Calculated properties

When an O vacancy holding one H in amorphous In-W oxide (In:W = 5:1) (mean over sites) is calculated with r2SCAN + transition-state theory (remark: a learned potential made the glass; not checked against measurements; in r2SCAN it would probably ionise first at some sites), the log₁₀ Γ (Γ in s⁻¹), minimum-barrier hop from metal-bonded H to hydroxyl, charge +1, T = 100 °C is -1.2, the log₁₀ Γ (Γ in s⁻¹), minimum-barrier hop from metal-bonded H to hydroxyl, charge +1, T = 250 °C is 2.9 and the log₁₀ Γ (Γ in s⁻¹), minimum-barrier hop from metal-bonded H to hydroxyl, charge +1, T = 400 °C is 5.2. When the O-site F dopant in low-density a-InGaZnO4 (5.24 g/cc) (mean value over the sites) is calculated with HSE06 (relaxed in HSE06) + transition-state theory with r2SCAN prefactors (remark: a learned potential made the glass; not checked against measurements; a lower hop is often missed; one hop doesn't show how mobile it is), the decimal logarithm of the per-second rate for F hopping to another site over the lowest barrier, charge +1, at 100 °C is -4.0, the decimal logarithm of the per-second rate for F hopping to another site over the lowest barrier, charge +1, at 250 °C is 1.0 and the decimal logarithm of the per-second rate for F hopping to another site over the lowest barrier, charge +1, at 400 °C is 3.7. When interstitial F in amorphous In-Ga-Zn-O with an In:Ga:Zn atomic ratio of 1:1:4 (mean value over the sites) is calculated with r2SCAN + transition-state theory (remark: a learned potential made the glass; not checked against measurements; a lower hop is often missed; one hop doesn't show how mobile it is), the decimal logarithm of the per-second rate for F hopping to another site over the lowest barrier, charge -1, at 100 °C is 2.0, the decimal logarithm of the per-second rate for F hopping to another site over the lowest barrier, charge -1, at 250 °C is 5.0 and the decimal logarithm of the per-second rate for F hopping to another site over the lowest barrier, charge -1, at 400 °C is 6.7. We ran HISS + transition-state theory with r2SCAN prefactors on H_i in a-In-Ga-O (In:Ga = 2:1) (mean value over the sites) (remark: a learned potential made the glass; not checked against measurements; only 9 of 32 sites gave a value; in r2SCAN it would probably ionise first at some sites; a larger cell would probably lower r2SCAN's barrier at most sites) and found that its log₁₀ Γ (Γ in s⁻¹), minimum-barrier hop from metal-bonded H to hydroxyl, charge -1, T = 100 °C is -4.9 and its log₁₀ Γ (Γ in s⁻¹), minimum-barrier hop from metal-bonded H to hydroxyl, charge -1, T = 250 °C is 0.3.